Calculated properties

According to rev-vdW-DF2//r2SCAN+rVV10, the reaction O-H* + MoOCl4 → O-MoCl4(OH)* on W native oxide, modeled as a-WO3 with 4.1 OH/nm² (1.46 nm² cell) (remark: r2SCAN+rVV10 missed its lab check on barriers; one patch of a glass that a learned potential made; other bonds change too; the saddle may be that of another motion) has an activation barrier (from the adsorbed state) of 0.89 eV and a transition-state energy (relative to the separated reactants) of 0.09 eV.
At the ωB97M-V//r2SCAN+rVV10 level, the reaction Si-O-H* + HfCl4 → Si-O-HfCl3* + HCl (next cycle's ligand exchange; following O-H* + SiCl4 → O-SiCl3* + HCl and then O-SiCl3* + H2O → O-SiCl2(OH)* + HCl and then O-SiCl2(OH)* + H2O → O-SiCl(OH)2* + HCl and then O-SiCl(OH)2* + H2O → O-Si(OH)3* + HCl; the grafted Si is bonded to one O of the surface) on α-cristobalite SiO2(101) terminated by 4.9 non-geminal single silanol groups per nm² (1.63 nm² cell) (remark: r2SCAN+rVV10 missed its lab check on barriers) shows an activation barrier (from the adsorbed state) of 1.00 eV, a transition-state energy (relative to the separated reactants) of -0.60 eV, a reverse barrier (from the adsorbed products) of 0.37 eV and an overall barrier (largest rise from any state to a later one, desorption included) of 1.00 eV.
At the rev-vdW-DF2//r2SCAN+rVV10 level, the etch step *TaBr3 + *Br → TaBr4(g) (the Ta is an adatom, and takes Br from the terrace) on Ta(110) bearing 3.3 terrace Br per nm² (1.23 nm² cell) (remark: not checked against measurements; a lower path may exist; a structure isn't fully relaxed; its electronic state is in doubt; the saddle may be that of another motion) shows an activation barrier of 0.64 eV and a reverse barrier (from the adsorbed products) of 0.11 eV.
At the RPBE//r2SCAN+rVV10 level, the reaction SiMe3(NMe2) → C5H14NSi* + H* (by C-H scission; SiMe3(NMe2) = (dimethylamino)trimethylsilane) on pristine Cu(100) (1.01 nm² cell) (remark: r2SCAN+rVV10 missed its lab check on barriers) shows an activation barrier (from the adsorbed state) of 1.49 eV and a transition-state energy (relative to the separated reactants) of 2.16 eV.
At the ωB97M-V//r2SCAN+rVV10 level, the reaction GeH4(g) + H* → GeH3* + H2(g) (exchange with a surface group; the molecule's Ge atom gives one of its own H atoms to the leaving group, and takes the surface's) at a surface Si atom on H-covered Si(111) (1.15 nm² cell) (remark: not checked against measurements; the saddle covers only part of the step) shows an activation barrier (from the adsorbed state) of 2.26 eV, a transition-state energy (relative to the separated reactants) of 2.08 eV, a reverse barrier (from the adsorbed products) of 2.41 eV and an overall barrier (largest rise from any state to a later one, desorption included) of 2.26 eV.
According to r2SCAN+rVV10, the reaction SiH2(NEt2)2 → C8H21N2Si* + H* (by C-H scission; SiH2(NEt2)2 = bis(diethylamino)silane) on pristine Mo(110) (1.12 nm² cell) (remark: this method missed its lab check on barriers; crowded by its periodic images) has an activation barrier (from the adsorbed state) of 0.70 eV.
According to r2SCAN+rVV10, the reaction Ga(C2H5)3(g) → Ga(C2H5)2* + C2H5* (dissociative adsorption; Ga(C2H5)2 goes to the N rest atom and C2H5 to the Al adatom) at an adatom and the nearest rest atom (bare Al and bare N) on 2×2 Al adatom structure of clean AlN(000-1) (1.00 nm² cell) (remark: this method missed its lab check on barriers) has an activation barrier (from the adsorbed state) of 0.06 eV, a transition-state energy (relative to the separated reactants) of -2.96 eV and a reverse barrier of 0.97 eV.
According to ωB97M-V//r2SCAN+rVV10, the reaction O-H* + MoO2Br2 → O-MoO2Br* + HBr on amorphous TiO2 with 4.1 OH per nm² (1.46 nm² cell) (remark: r2SCAN+rVV10 missed its lab check on barriers; a higher saddle may lie on the way; a lower path may exist; one patch of a glass that a learned potential made) has an activation barrier (from the adsorbed state) of 0.61 eV and a transition-state energy (relative to the separated reactants) of -0.77 eV.